Computed values

r2SCAN gives the Rh(Ge) defect in LiNbO3-type zinc metagermanate in R3c (25% Rh) a cell length a of 5.051 angstrom, a length of lattice vector c of 13.18 angstrom, a mean dopant–neighbour distance over the 6 closest atoms of 1.998 angstrom and a volumetric strain based on volume per atom of 2.391 %. r2SCAN predicts that Ca3Pd2As4 in C2/m has a cell length a of 10.94 angstrom, a lattice constant b of 4.388 angstrom and a length of lattice vector c of 8.259 angstrom. r2SCAN predicts that the Ti(Bi) defect in Bi₂CaO₆ in P4₂/mnm (1 in 8) has a cell length a of 4.993 angstrom, a length of lattice vector c of 10.01 angstrom, a mean dopant–neighbour distance over the 6 closest atoms of 1.989 angstrom and a volumetric strain based on volume per atom of -1.759 %. r2SCAN predicts that the Zr(Ag) defect in chalcopyrite silver indium sulfide in I4̄2d (1 in 10) has a cell length a of 5.898 angstrom, a length of lattice vector c of 11.50 angstrom, a mean dopant–neighbour distance over the 4 closest atoms of 2.533 angstrom and a volumetric strain based on volume per atom of 1.553 %. r2SCAN predicts that Ga₃In₃N₄As₂ in Cm has a cell length a of 13.48 angstrom, a lattice constant b of 3.561 angstrom and a length of lattice vector c of 8.746 angstrom. r2SCAN gives the Rh(Co) defect (6-fold site) in Co₇Mn₂Nb₃ in C2/m (1 in 21) a cell length a of 8.343 angstrom, a lattice constant b of 4.816 angstrom, a length of lattice vector c of 8.330 angstrom, a mean dopant–neighbour distance over the 6 closest atoms of 2.422 angstrom and a volumetric strain based on volume per atom of 0.992 %. r2SCAN predicts that the Ru(Fe) defect (site 1 of 2) in NiIr₇Fe₄ in P3̄m1 (25% Ru) has a cell length a of 2.694 angstrom, a length of lattice vector c of 25.76 angstrom, a mean dopant–neighbour distance over the 12 closest atoms of 2.685 angstrom and a volumetric strain based on volume per atom of 0.589 %. PBEsol gives InSb₂Se in P1̄ a cell length a of 4.118 angstrom, a lattice constant b of 7.047 angstrom, a length of lattice vector c of 8.814 angstrom, a crystal density of 5.910 g cm⁻³, a mean distance to the closest neighbouring atom of 2.754 angstrom and a minimum interatomic distance of 2.678 angstrom. r2SCAN predicts that AuPd₂La₅ in I4/mcm has a cell length a of 8.310 angstrom and a length of lattice vector c of 12.99 angstrom. r2SCAN predicts that Ga₃Rh₂RuSc₃ in P6̄2m has a cell length a of 7.303 angstrom, a length of lattice vector c of 3.204 angstrom, a crystal density of 7.303 g cm⁻³, a mean distance to the closest neighbouring atom of 2.663 angstrom and a minimum interatomic distance of 2.582 angstrom. r2SCAN gives the B(C) defect (next to 1 Al and 3 W) in AlWC₂ in P3m1 (1 in 18) a cell length a of 3.329 angstrom, a length of lattice vector c of 5.295 angstrom, a mean dopant–neighbour distance over the 4 closest atoms of 2.122 angstrom and a volumetric strain based on volume per atom of 0.666 %. HSE06 gives the Nb(Al) defect (site 3 of 3) in aluminum tetraoxycarbide in Cmc2₁ (12.5% Nb) a cell length a of 5.859 angstrom, a lattice constant b of 8.532 angstrom, a length of lattice vector c of 9.321 angstrom, a mean dopant–neighbour distance over the 4 closest atoms of 2.061 angstrom and a volumetric strain based on volume per atom of 4.428 %.